Computed values

LDA run on RbBaBr3 (Pmmn, orthorhombic), (100) surface, 12.2 Å thick layer finished: E_vac − E_CBM = 1.93 eV
PBEsol run on Au2AgSn (P4/mmm, tetragonal), Pd_Ag, substitution level 1/8 finished: DOS near EF (about ±0.4 eV) = 0.295 states/eV per atom
vdW-DF2 run on Hf3Ge2 (P4/mbm, tetragonal) finished: DOS near EF (about ±0.4 eV) = 0.666 states/eV per atom
r2SCAN run on ordered Hf0.75Zr1.25Au2In (Amm2, orthorhombic) finished: volume = 20.2 Å3/atom
BEEF-vdW run on Cu2CdSiS4 (Pmn21), Nb substituting for Cd, 1 in 4 (remark: doubtful: it includes the strain energy of another functional's geometry) finished: substitution energy = 1.79 eV
SevenNet-l3i5 (machine-learned potential) run on Zr2N2S (P-3m1), C substituting for N, 1 in 12 finished: substitution energy = 3.03 eV
BEEF-vdW run on La3Pt4Zn4 (Immm, orthorhombic) finished: DOS near EF (about ±0.4 eV) = 0.516 states/eV per atom
WC run on ordered Cd0.25Hg0.25Zn0.5S (P-42m, tetragonal), V_Cd^0, pure-element reservoirs, 32-atom supercell (remark: doubtful: it includes the strain energy of another functional's geometry) finished: formation energy E_f = 3.70 eV
LDA run on ScNi2Zn (P4/mmm, tetragonal), V_Ni^0, pure-element reservoirs, 32-atom supercell (remark: doubtful: it includes the strain energy of another functional's geometry) finished: formation energy E_f = 1.34 eV
r2SCAN run on LaAg3Sb2 (P-3m1) finished: theoretical energy gap between occupied and unoccupied states = 0.185 eV
HSE06 run on Na2PSe3 (Cmce) finished: theoretical largest energy gap near the Fermi level = 2.824 eV, theoretical energy gap between occupied and unoccupied states = 2.824 eV
PBEsol run on V4Mo5 (I4/mmm), (110) surface, 12.9 Å film finished: DOS near EF (about ±0.2 eV) = 0.776 states/eV per atom